{"compound": "tritantalum pentanitride (Ta3N5)", "space_group": "Cmcm, #63", "system": "interstitial platinum", "method": "HSE06", "distance from the Pt atom to its nearest neighbour, N (charge +4) [Å]": 2.05, "distance from the Pt atom to its nearest neighbour, N (charge +2) [Å]": 2.10, "distance from the Pt atom to its nearest neighbour, N (charge 0) [Å]": 2.09}
{"compound": "YAl3N4", "space_group": "Cm", "system": "Pt on Y's site, an ordered alloy", "method": "HSE06", "distance from the Pt atom to its nearest neighbour, N (charge +2) [Å]": 1.92, "displacement of the Pt atom from the lattice site (charge +2) [Å]": 0.06, "distance from the Pt atom to its nearest neighbour, N (charge +1) [Å]": 1.98, "displacement of the Pt atom from the lattice site (charge +1) [Å]": 0.08, "distance from the Pt atom to its nearest neighbour, N (charge 0) [Å]": 1.98, "displacement of the Pt atom from the lattice site (charge 0) [Å]": 0.41}